With LDA, we obtain for CoTiGe(101̄0) surface (#186) (3.4 Å slab) a total magnetic moment per atom of 0.38 μB/atom.
With r2SCAN, we obtain for ZrS₂ (#227) an arithmetic mean of the Voigt and Reuss shear moduli of 30.10 GPa, a Hill-averaged Young's modulus of 73.67 GPa, a c11 of 72.67 GPa, a c12 of 30.35 GPa, a c44 of 38.12 GPa and a ν (Hill average) of 0.224.
Calculations on a sheet of Pt4SSe4Te3 (Pm) (1 layer) with r2SCAN+D3(BJ) (remark: doubtful) yield a conduction band minimum below the vacuum level of 4.37 eV.
Calculations on the neutral rubidium vacancy (V_Rb) in PdRb₂F₃Cl (#38) (supercell size: 28 atoms, reference: pure elements) with SevenNet-l3i5 (machine-learned potential) yield an energy of formation of 3.52 eV.
Calculations on a nanosheet of Ga₃InTeSe₃ (#8) (2-layer slab) with r2SCAN+D3(BJ) yield a hole effective mass (harmonic mean over directions) of 0.255 m₀.
With v2-sregTM, we obtain for the (100) surface of HfPdCuSi2 (I-4m2) (3.8 Å film) a WF of 4.34 eV.
With r2SCAN, we obtain for Hf₂Si(100) surface (#140) (9.8 Å slab) a surface energy γ of 2.79 J/m^2.
With r2SCAN+D3(BJ), we obtain for K₂CN₂ (#12) a ΔEf of -0.66 eV/atom.
Calculations on Sn₄Au₄Cu₃Ag(010) surface (#12) (6.5 Å slab) with HSE06 (remark: doubtful: the k-mesh, or the interpolation on it, may be too coarse) yield an average DOS within approximately ±0.2 eV of the Fermi level of 0.246 states/eV per atom.
Calculations on Co₂TaTi(110) surface (#123) (6.0 Å slab) with LDA yield an average DOS within approximately ±0.2 eV of the Fermi level of 1.022 states/eV per atom.
With r2SCAN+rVV10, we obtain for Cu₉NiPt₂(0001) surface (#164) (6.3 Å slab) (remark: doubtful) a WF of 5.09 eV.
With r2SCAN+SOC, we obtain for WSc(101) surface (#129) (11.8 Å slab) a WF of 3.92 eV.
Calculations on In₂AgSc₃(110) surface (#123) (4.7 Å slab) with HISS yield a WF of 3.77 eV.
Calculations on Al₄PdIr₂La (#166) with PET-OMAD-S (machine-learned potential) yield an atomic volume of 17.2 A^3/atom.
Calculations on a substitutional hafnium impurity at the vanadium site (Hf_V) (next to 3 Ge and 7 Si) in Mo₂V₂Ge₃Si₅ (#38) (1 in every 6 substituted) with r2SCAN+rVV10 yield an average DOS within approximately ±0.4 eV of the Fermi level of 0.319 states/eV per atom.
Calculations on a substitutional scandium impurity at the tungsten site (Sc_W) (next to 2 S and 4 Se) in ReW₃SSe₇ (#1) (1 in every 6 substituted) with optB88-vdW yield an average DOS within approximately ±0.4 eV of the Fermi level of 0.411 states/eV per atom.
Calculations on a substitutional tellurium impurity at the selenium site (Te_Se) (site 1 of 5) in Cd₄Mg₂SSe₅ (#6) (1 in every 10 substituted) with LDA yield a ΔE_sub of 0.66 eV.
Calculations on a (100)-cut slab of MoV₂Nb₈ (about 8 Å thick, orientation given in the ordered crystal's axes, with tungsten in place of the outermost vanadium) with BLYP yield a WF of 3.82 eV.
With HLE17, we obtain for a neutral interstitial nitrogen atom (Nᵢ) in Cu₄PdSb (#216) (periodic cell with 24 atoms) an average DOS within approximately ±0.4 eV of the Fermi level of 0.286 states/eV per atom.
Calculations on a neutral La interstitial in LaY2Lu3O9 (Cm) (30-atom cell, from the pure elements) with HSE06 (remark: doubtful: it includes the strain energy of another functional's geometry) yield an energy of formation of 7.29 eV.
With HSE06, we obtain for Hf2TaCo4Ge2Si2 (Imm2) an average DOS within approximately ±0.4 eV of the Fermi level of 0.352 states/eV per atom.
Calculations on a neutral niobium self-interstitial (Nbᵢ) in Nb₃Ta₂C₄ (#12) (supercell size: 27 atoms, reference: pure elements) with GAM (remark: doubtful: it includes the strain energy of another functional's geometry) yield an energy of formation of 6.83 eV.
With r2SCAN, we obtain for a sheet of NbSn2S6 (P-31m) (3 layers) (remark: doubtful: the cells may differ in a second way, such as a distortion that only some of them made, so their differences needn't come from the stated change) a WF of 6.06 eV.
Calculations on Zn₃CdS₃Se(010) surface (#8) (9.8 Å slab) with N12-SX yield a VBM depth below vacuum of 6.52 eV.
With HSE06, we obtain for GaNi₂Pt (#119) an average DOS within approximately ±0.2 eV of the Fermi level of 0.668 states/eV per atom and a Fermi velocity averaged over the Fermi surface of 4.211 10⁵ m/s.
Calculations on a neutral Si vacancy (4-fold site) in La2Pt4InSi3 (P-4m2) (30-atom cell) with HSE06 yield an average DOS within approximately ±0.4 eV of the Fermi level of 0.455 states/eV per atom.
Calculations on the neutral nickel vacancy (V_Ni) in Ni₂BaSi (#194) (supercell size: 32 atoms, reference: pure elements) with PET-OMat-S (machine-learned potential) yield an energy of formation of 0.88 eV.
With PET-OMat-S+D3(BJ) (machine-learned potential), we obtain for the (11-20) surface of La2FeCoO6 (R-3) (5.4 Å film) a surface energy γ of 1.21 J/m^2.
Calculations on the neutral calcium vacancy (V_Ca) in SnPt₄Ca₂Si₃ (#115) (periodic cell with 30 atoms) with PBEsol yield an average DOS within approximately ±0.4 eV of the Fermi level of 0.462 states/eV per atom.
In the lab, SiO2 (amorphous) shows an electron affinity of 0.9 eV (298 K). Calculations on α-cristobalite SiO₂(001) surface (8.8 Å slab) with PBEsol yield a conduction band minimum below the vacuum level of 4.45 eV.
Calculations on a neutral Zr vacancy (site 2 of 3) in Zr6NbC7 (R-3m) (42-atom cell) with PBEsol (remark: doubtful: the cell's symmetry or starting geometry may have kept it from a lower structure) yield an average DOS within approximately ±0.4 eV of the Fermi level of 0.234 states/eV per atom.
Calculations on Re substituting for Zr (4-fold site) in Zr3GeO8 (I-42m) (16.7% Re) with HSE06 yield a c-axis lattice parameter of 10.51 Å, a ⟨dNN⟩ (dopant site, 4-fold coordination) of 1.999 Å and a change in average atomic volume of -0.010 %.